First-principles data

platinum manganese silicide (Pt2MnSi) (Pnma, No. 62)
functional: r2SCAN
total magnetic moment per atom: 1.07 Bohr magnetons per atom

calcium bismuth tantalate (Cmc21, No. 36)
functional: r2SCAN+rVV10
total magnetic moment per atom: 0.00 Bohr magnetons per atom

scandium cobalt silicide (Sc2Co3Si) (P63/mmc, No. 194)
functional: r2SCAN
total magnetic moment per atom: 0.00 Bohr magnetons per atom

barium gold antimonide (BaAuSb) (P63/mmc, No. 194)
functional: r2SCAN
total magnetic moment per atom: 0.00 Bohr magnetons per atom

yttrium nickel germanide (YNiGe2) (Cmcm, No. 63)
functional: PBEsol
total magnetic moment per atom: 0.00 Bohr magnetons per atom

Zn4Fe4Rh3SbO16 (C2/m, No. 12)
functional: HSE06
total magnetic moment per atom: 0.00 Bohr magnetons per atom

Hg24Zn7TaSe32 (I-42m)
functional: r2SCAN+rVV10
remark: the magnetic order is undecided
total magnetic moment per atom: 0.00 Bohr magnetons per atom

cobalt indium oxide (Co3In2O8) (C2/m, No. 12)
functional: r2SCAN+U
total magnetic moment per atom: 0.00 Bohr magnetons per atom

rhodium hafnium titanium oxide (RhHf7Ti16O48) (P1, No. 1)
functional: r2SCAN
remark: the magnetic order is undecided
total magnetic moment per atom: 0.01 Bohr magnetons per atom

SrLa7Cu4Sn4O24 (Pm)
functional: r2SCAN
total magnetic moment per atom: 0.00 Bohr magnetons per atom

barium titanium niobium oxide (Ba8Ti3Nb4O24) (P-3m1, No. 164)
functional: r2SCAN
total magnetic moment per atom: 0.00 Bohr magnetons per atom

GaGeO3 (P-31m, No. 162)
functional: r2SCAN
total magnetic moment per atom: 0.00 Bohr magnetons per atom

BaGa2O4 (P21/c)
functional: r2SCAN
total magnetic moment per atom: 0.00 Bohr magnetons per atom

Cu16Zn8ZrSi7S32 (Cm)
functional: r2SCANh
total magnetic moment per atom: 0.00 Bohr magnetons per atom

K2Mg2O3 (P21/c)
functional: r2SCAN
total magnetic moment per atom: 0.00 Bohr magnetons per atom

La-Ni-Ir compound La4Ni3Ir (Pmm2, No. 25)
functional: r2SCAN
total magnetic moment per atom: 0.00 Bohr magnetons per atom